Interstitial Be in diamond cubic Si (space group Fd-3m) (net spin 1 μB at charge +1 and 0 μB at charge 0, in a metastable form at charge 0) was studied in DFT-HSE06 (remark: such energies were too low in their lab check), where its Eem for electron capture at q = +1 (vertical, if radiative) equals 0.18 eV, its E_abs for electron photoemission to the conduction band from q = 0 (vertical) equals 0.27 eV, its vertical transition energy for radiative hole capture, initial charge state 0 equals 0.86 eV and its vertical valence-band-to-defect transition energy, initial charge +1 equals 0.96 eV.
Within HISS, interstitial B in monoclinic HfO₂ (space group P2₁/c) (total magnetization (μB): 1 for q = +2, 0 for q = +1, metastable minimum for q = +1) (remark: one charge is never the lowest (negative U); such values missed their lab check) is found to have an Eem for electron capture at q = +2 (vertical, if radiative) of 0.68 eV and an E_abs for electron photoemission to the conduction band from q = +1 (vertical) of 3.89 eV.
A pair made of a N vacancy and a Si vacancy in beta-Si₃N₄ (3-fold Si-coordinated N site, mean distance 1.74 Å, total magnetic moment 1 μB for q = 0 and 0 μB for q = -1, metastable configuration for q = 0) was studied in DD-r²SCAN (remark: such values missed their lab check), where its Eem for electron capture at q = 0 (vertical, if radiative) equals 4.18 eV, its E_abs for electron photoemission to the conduction band from q = -1 (vertical) equals 6.03 eV, its vertical transition energy for radiative hole capture, initial charge state -1 equals 0.92 eV and its vertical valence-band-to-defect transition energy, initial charge 0 equals 2.77 eV.
Within DD-r²SCAN, Co at the Si position in 4H-SiC (space group P6₃mc) (h configuration on the Si sublattice, M(q = -1) = 4 μ_B, M(q = -2) = 3 μ_B) (remark: the spin is unsure; such values missed their lab check) is found to have an Eem for electron capture at q = -1 (vertical, if radiative) of 1.21 eV, an E_abs for electron photoemission to the conduction band from q = -2 (vertical) of 1.74 eV, a vertical transition energy for radiative hole capture, initial charge state -2 of 1.76 eV and a vertical valence-band-to-defect transition energy, initial charge -1 of 2.29 eV.
Interstitial Fe in α-quartz SiO₂ (total magnetic moment 4 μB for q = +2 and 3 μB for q = +1) was studied in DFT-r2SCAN (remark: such energies were too low in their lab check), where its Eem for electron capture at q = +2 (vertical, if radiative) equals 2.77 eV, its E_abs for electron photoemission to the conduction band from q = +1 (vertical) equals 5.00 eV, its vertical transition energy for radiative hole capture, initial charge state +1 equals 1.61 eV and its vertical valence-band-to-defect transition energy, initial charge +2 equals 3.83 eV.